DFT results

According to PET-OMat-S (machine-learned potential), Hg1 Pb1 Te2 (R$\bar{3}$m, #166) has a lowest optical phonon at the zone centre (negative if imaginary) of 26.49 cm⁻¹.

According to SevenNet-0 (machine-learned potential), Hg2SSe (P3m1) has a lowest optical phonon at the zone centre (negative if imaginary) of 13.90 cm⁻¹.

According to DFT-PBE, wurtzite zinc monoxide (P6$_{3}$mc, #186) (uniaxial strain ∥ [11$\bar{2}$0]: +2%) has a lowest optical phonon at the zone centre (negative if imaginary) of 90.20 cm⁻¹.

At the PET-OMat-S (machine-learned potential) level, CdMg2Bi2 (P-3m1) shows a lowest optical phonon at the zone centre (negative if imaginary) of 47.85 cm⁻¹.

According to bond-order (force field), zinc-blende gallium monoarsenide (+1% (001) biaxial strain) has a lowest optical phonon at the zone centre (negative if imaginary) of 301.1 cm⁻¹.

At the DFT-PBEsol level, H3 K1 Nb1 (Pm$\bar{3}$m, #221) ((111) in-plane biaxial strain of +2%, no out-of-plane cell relaxation) shows a lowest optical phonon at the zone centre (negative if imaginary) of 169.8 cm⁻¹.

According to MACE-MPA-0 (machine-learned potential), Al1 S6 Si2 (C222, #21) (remark: doubtful: it relaxed to a cell whose proportions differ from the given one's by over 8%) has a lowest optical phonon at the zone centre (negative if imaginary) of -71.59 cm⁻¹.

At the DFT-PBE level, BaSrAl8 (Cmmm) (-1.6% uniaxial strain along [100]) shows a lowest optical phonon at the zone centre (negative if imaginary) of 74.36 cm⁻¹.

At the GFN1-xTB (tight binding) level, ordered Ge$_{0.875}$Si$_{0.125}$ (P3m1, #156) (uniaxial strain ∥ [11$\bar{2}$0]: -0.75%) shows a lowest optical phonon at the zone centre (negative if imaginary) of 41.62 cm⁻¹.

According to CHGNet 0.3.0 (machine-learned potential), Co1 Ni1 Si4 (P4/mmm, #123) has a lowest optical phonon at the zone centre (negative if imaginary) of -148.5 cm⁻¹.

According to DFT-PBE, antifluorite dirubidium sulfide (Fm$\bar{3}$m, #225) (under 1.5 GPa) has a lowest optical phonon at the zone centre (negative if imaginary) of 88.21 cm⁻¹ and a mean electronic relative permittivity of 3.221.

According to GFN1-xTB (tight binding), Si5 Sn1 (P3m1, #156) ((0001) in-plane biaxial strain of +2.4%, no out-of-plane cell relaxation) has a lowest optical phonon at the zone centre (negative if imaginary) of 56.02 cm⁻¹.

According to PET-OMat-S (machine-learned potential), O2 Se1 Sr1 V1 (P4/mmm, #123) has a lowest optical phonon at the zone centre (negative if imaginary) of -317.3 cm⁻¹.

According to Stillinger-Weber (force field), a sheet of Mo3S4Se2 (-0.5% biaxial strain in its plane) has a lowest optical phonon at the zone centre (negative if imaginary) of 109.0 cm⁻¹.

According to MACE-MPA-0 (machine-learned potential), Lu1 N3 Y2 (Immm, #71) has a lowest optical phonon at the zone centre (negative if imaginary) of 125.1 cm⁻¹.

At the r2SCAN+D3(BJ)-ATM level, Al4B4N4As3P (P-6m2) (+3% biaxial strain in the (0001) plane) shows a lowest optical phonon at the zone centre (negative if imaginary) of -32.02 cm⁻¹.